With ωB97M-V/SMD//B3LYP-D4, we obtain for OH⁻-mediated Si–Ge bond scission in the SiGe model cluster SiH2(GeH3)-GeH3 in water (no further explicit waters, etchant at 1 mol/L, associative path) (remark: this method missed its lab check; with so few waters the separated reactants lie too high, so the etchant seems too reactive) a Gibbs energy of the product complex relative to the separated reactants (25 °C) of -79.5 kJ/mol.